{"formula": "cassiterite (tin(IV) oxide)", "case": "interstitial Cu", "xc": "G0W0 from r2SCAN + r2SCAN relaxation energies", "remark": "a lower state may be missing; less sure for a partly filled d or f shell; the host's gap may be too narrow; a doubtful quasiparticle; not converged with the cell's size; not checked against measurements", "(2+/1+) defect level above the top of the valence band [eV]": 3.21}
{"formula": "Al₇BN₈", "sg": "Cm", "case": "interstitial O, atomically ordered alloy", "xc": "DD-RSH-CAM", "remark": "a lower state may be missing; a charge may not be stable; the guest may have taken a host atom's site; this method missed its lab check", "(4+/2+) defect level above the top of the valence band [eV]": 0.04, "(4+/2+) defect level below the bottom of the conduction band [eV]": 5.87}
{"formula": "3C-carborundum", "case": "substitutional Ni on the Si site, total magnetic moment 2 μB for q = 0 and 3 μB for q = -1", "xc": "HSE06", "(0/1−) defect level above the top of the valence band [eV]": 0.93, "(0/1−) defect level below the bottom of the conduction band [eV]": 1.30}
{"formula": "CuAu-ordered Ga₀.₅Al₀.₅As", "case": "substitutional Rh on the Ga site, atomically ordered alloy", "xc": "DD-RSH-CAM", "remark": "less sure for a partly filled d or f shell; a charge may not be stable", "(2+/1+) defect level above the top of the valence band [eV]": 0.11, "(2+/1+) defect level below the bottom of the conduction band [eV]": 1.93, "(1−/2−) defect level above the top of the valence band [eV]": 1.85, "(1−/2−) defect level below the bottom of the conduction band [eV]": 0.18}
{"formula": "Zr on Mo's site in free-standing monolayer 2H-MoS2", "xc": "dielectric-dependent range-separated hybrid r2SCAN", "remark": "such values missed their lab check", "(1−/2−) defect level above the top of the valence band [eV]": 2.12, "(1−/2−) defect level below the bottom of the conduction band [eV]": 0.63, "(-1/-2) charge transition level relative to the vacuum level [eV]": -4.53}
{"formula": "interstitial O in amorphous Ga2O3", "case": "at a site where it rests at charge 0 as a peroxide ion, with O bonded to Ga at 1.86 Å, Ga at 2.16 Å, and O bonded to Ga at 1.90 Å, Ga at 2.16 Å", "xc": "r2SCAN", "remark": "a learned potential made the glass; not checked against measurements, and a related check on crystals missed; one site in one model", "(0/2−) defect level above the top of the valence band [eV]": 1.48}
{"formula": "C on Se's site in free-standing monolayer WSe2 (2H) under 2% biaxial tension", "xc": "dielectric-dependent range-separated hybrid r2SCAN", "remark": "such values missed their lab check", "(0/1−) defect level above the top of the valence band [eV]": 1.58, "(0/1−) defect level below the bottom of the conduction band [eV]": 0.71, "(0/-1) charge transition level relative to the vacuum level [eV]": -4.27}
{"formula": "hexagonal cadmium(II) selenide", "case": "substitutional P on the Cd site", "xc": "r2SCAN+rVV10 with HSE06 band edges", "remark": "spin-orbit coupling matters here, and is left out", "(1+/0) defect level above the top of the valence band [eV]": 1.48, "(1+/0) defect level below the bottom of the conduction band [eV]": 0.10}
{"formula": "zinc-blende BP", "sg": "F-43m", "case": "Mg on B's site", "xc": "HSE06", "remark": "a charge may not be stable; not checked against measurements", "(1+/0) defect level above the top of the valence band [eV]": 0.11, "(1+/0) defect level below the bottom of the conduction band [eV]": 1.85}
{"formula": "C", "sg": "Fd-3m", "case": "Ge on C's site next to a vacancy of C, in its lowest form at each charge", "xc": "HSE06", "(1−/2−) defect level above the top of the valence band [eV]": 2.79, "shift per unit pressure of the (-1/-2) defect level measured from the valence band edge, E_T − E_V [meV/GPa]": 2, "shift per unit pressure of the (-1/-2) trap depth measured from the conduction band edge, E_C − E_T [meV/GPa]": 3}
{"formula": "monoclinic As2Se3", "sg": "P21/c", "case": "interstitial Al", "xc": "DD-RSH-CAM", "remark": "a lower state may be missing; this method missed its lab check", "(3+/1+) defect level above the top of the valence band [eV]": 0.79, "(3+/1+) defect level below the bottom of the conduction band [eV]": 1.40}
{"formula": "B4C", "sg": "Cm", "case": "interstitial Al", "xc": "DD-RSH-CAM", "remark": "a lower state may be missing; a charge may not be stable; this method missed its lab check", "(2−/3−) defect level above the top of the valence band [eV]": 4.00, "(2−/3−) defect level below the bottom of the conduction band [eV]": 0.01}
{"formula": "zinc blende Ge₀.₅Si₀.₅", "sg": "F4̄3m", "case": "substitutional Ca on the Si site", "xc": "r2SCAN with HSE06 band edges", "remark": "not converged with the cell's size; a charge may not be stable", "(0/1−) defect level above the top of the valence band [eV]": 0.54, "(0/1−) defect level below the bottom of the conduction band [eV]": 0.55}
{"formula": "N dopant at the O site of amorphous In-Zn-O with cation ratio In:Zn = 1:3", "case": "O site originally coordinated by three Zn at 1.95, 1.99 and 2.04 Å and one In at 2.08 Å", "xc": "HSE06", "remark": "a learned potential made the glass; not checked against measurements, and a related check on crystals missed; one site in one model; may include the glass's own relaxation", "(1+/1−) defect level above the top of the valence band [eV]": 1.56}
{"formula": "ordered Hf₀.₅Zr₀.₅O₂", "sg": "Cmmm", "case": "interstitial As", "xc": "G0W0 from r2SCAN + r2SCAN relaxation energies", "remark": "a lower state may be missing; the guest may have taken a host atom's site; an unsure finite-size correction; the host's gap may be too narrow; not converged with the cell's size; not checked against measurements", "(5+/3+) defect level above the top of the valence band [eV]": 2.15}
{"formula": "cubic Y2O3", "sg": "Ia-3", "case": "Ru on Y's site, on the 8a site with 6 O neighbours at a mean 2.28 Å", "xc": "DD-RSH-CAM", "remark": "less sure for a partly filled d or f shell; a charge may not be stable; the carriers may be the host's own; the host's gap may be too wide", "(3−/4−) defect level above the top of the valence band [eV]": 6.95, "(3−/4−) defect level below the bottom of the conduction band [eV]": 0.14}
{"formula": "diamond cubic elemental silicon", "sg": "Fd3̄m", "case": "interstitial Cl adjacent to a Sb substitutional, net spin moment: 1 μB for charge +1, 0 μB for charge 0, metastable defect configuration for charge +1", "xc": "DD-r2SCAN", "remark": "it has rearranged away from the named sites; one charge is never the lowest (negative U); the pair isn't bound at some charges", "(1+/0) defect level above the top of the valence band [eV]": 0.44, "(1+/0) defect level below the bottom of the conduction band [eV]": 0.71}
{"formula": "monoclinic hafnium(IV) oxide", "sg": "P2₁/c", "case": "substitutional Rh on the Hf site", "xc": "DD-RSH-CAM", "remark": "less sure for a partly filled d or f shell; the carriers may be the host's own; a charge may not be stable", "(3+/1+) defect level above the top of the valence band [eV]": 1.10, "(3+/1+) defect level below the bottom of the conduction band [eV]": 5.68}
{"formula": "alpha-diarsenic tritelluride", "sg": "C2/m", "case": "substitutional Sb on the Te site, 4i lattice site, nearest-neighbour shell of 3 As atoms, mean separation 2.82 Å", "xc": "HSE06", "remark": "spin-orbit coupling matters here, and is left out; a charge may not be stable; this method missed its lab check", "(1+/1−) defect level above the top of the valence band [eV]": 0.10, "(1+/1−) defect level below the bottom of the conduction band [eV]": 0.66}
{"formula": "β-Si3N4", "sg": "P63/m", "case": "interstitial Au, net spin 0 μB at charge +1 and 1 μB at charge 0", "xc": "DD-r2SCAN", "(1+/0) defect level above the top of the valence band [eV]": 3.87, "(1+/0) defect level below the bottom of the conduction band [eV]": 3.08}
{"formula": "2H-molybdenum(IV) selenide", "case": "substitutional Y on the Mo site", "xc": "r2SCAN+rVV10 with HSE06 band edges", "remark": "the carriers may be the host's own; less sure for a partly filled d or f shell; this method missed its lab check", "(0/1−) defect level above the top of the valence band [eV]": 0.34, "(0/1−) defect level below the bottom of the conduction band [eV]": 1.05, "(1−/2−) defect level above the top of the valence band [eV]": 0.77, "(1−/2−) defect level below the bottom of the conduction band [eV]": 0.63}
{"formula": "monoclinic ZrO2", "sg": "P21/c", "case": "Te on O's site, on the O site with 4 Zr neighbours at a mean 2.21 Å, net spin 1 μB at charge +3 and 0 μB at charge +2, in a metastable form at charge +2", "xc": "HISS", "remark": "it has rearranged away from the named sites; one charge is never the lowest (negative U); this method missed its lab check", "(3+/2+) defect level above the top of the valence band [eV]": 2.97, "(3+/2+) defect level below the bottom of the conduction band [eV]": 3.16}
{"formula": "O_i in a-In-Ga-Zn-O (In:Ga:Zn = 1:3:6)", "case": "at a site where it rests at charge 0 as a peroxide ion, with O bonded to Ga at 1.95 Å, Zn at 2.00 Å, Zn at 2.23 Å, and O bonded to In at 2.31 Å, In at 2.36 Å", "xc": "HSE06", "remark": "a learned potential made the glass; not checked against measurements, and a related check on crystals missed; one site in one model; includes a lasting rearrangement of the glass", "(0/2−) defect level above the top of the valence band [eV]": 1.38}
{"formula": "tetragonal lead(II) titanate", "sg": "P4mm", "case": "substitutional Co on the Ti site", "xc": "HSE06", "remark": "less sure for a partly filled d or f shell; the host's gap is unsure; this method missed its lab check", "(1−/2−) defect level above the top of the valence band [eV]": 1.35, "(1−/2−) defect level below the bottom of the conduction band [eV]": 1.80}
{"formula": "silicon carbodiimide nitride", "sg": "Aea2", "case": "interstitial Al", "xc": "HSE06", "remark": "a lower state may be missing; the host's gap may be too narrow; this method missed its lab check", "(3+/1+) defect level above the top of the valence band [eV]": 2.05, "(3+/1+) defect level below the bottom of the conduction band [eV]": 3.76, "(1+/0) defect level above the top of the valence band [eV]": 2.69, "(1+/0) defect level below the bottom of the conduction band [eV]": 3.12, "(0/1−) defect level above the top of the valence band [eV]": 3.22, "(0/1−) defect level below the bottom of the conduction band [eV]": 2.59}
{"formula": "fluorite calcium difluoride", "case": "substitutional Al on the Ca site", "xc": "G0W0 from r2SCAN + r2SCAN relaxation energies", "remark": "the host's gap may be too narrow; not converged with the cell's size; not checked against measurements", "(1+/1−) defect level above the top of the valence band [eV]": 9.45}
{"formula": "an extra Zn atom in hydrogenated amorphous silicon carbonitride (SiCN:H) with 21% H", "case": "mean over cells' lowest sites", "xc": "DD-PBE0 on r2SCAN geometries", "remark": "not checked against measurements; the glass is a bond-switching model; the guest binds to a flaw of the glass in some cells", "(2+/0) defect level above the top of the valence band [eV]": 1.48}
{"formula": "O interstitial in amorphous Ga-Zn-O (Ga:Zn = 5:1)", "case": "site that forms a peroxide in charge state 0, with one O bonded to Ga at 2.00 Å and Zn at 2.32 Å and the other to Ga at 1.89 and 1.93 Å", "xc": "HSE06", "remark": "a learned potential made the glass; not checked against measurements, and a related check on crystals missed; one site in one model", "(0/2−) defect level above the top of the valence band [eV]": 1.62}
{"formula": "N dopant at the O site of amorphous In-Zn-O with cation ratio In:Zn = 2:1", "case": "O site originally coordinated by four In atoms at 2.07, 2.15, 2.23 and 2.52 Å", "xc": "r2SCAN", "remark": "a learned potential made the glass; not checked against measurements, and a related check on crystals missed; one site in one model", "(1+/1−) defect level above the top of the valence band [eV]": 0.91}
{"formula": "interstitial Al in amorphous SiOCN containing 11% H", "case": "averaged over the lowest-energy site in each cell", "xc": "PBEsol on r2SCAN geometries", "remark": "not checked against measurements; the glass is a bond-switching model", "(3+/1+) defect level above the top of the valence band [eV]": 0.26, "(1+/0) defect level above the top of the valence band [eV]": 2.65}
{"formula": "orthorhombic germanium(II) selenide", "case": "substitutional Hf on the Ge site", "xc": "HSE06", "remark": "spin-orbit coupling matters here, and is left out; a less sure level; less sure for a partly filled d or f shell", "(2+/1+) defect level above the top of the valence band [eV]": 0.81, "(2+/1+) defect level below the bottom of the conduction band [eV]": 0.55, "(1+/0) defect level above the top of the valence band [eV]": 1.15, "(1+/0) defect level below the bottom of the conduction band [eV]": 0.21}
{"formula": "bixbyite diindium trioxide", "sg": "Ia3̄", "case": "substitutional Cr on the In site, energetically preferred configuration in each charge state", "xc": "r2SCAN", "remark": "not checked against measurements", "(2+/1+) defect level above the top of the valence band [eV]": 0.36, "shift per unit pressure of the (+2/+1) defect level measured from the valence band edge, E_T − E_V [meV/GPa]": -19, "shift per unit pressure of the (+2/+1) trap depth measured from the conduction band edge, E_C − E_T [meV/GPa]": 53}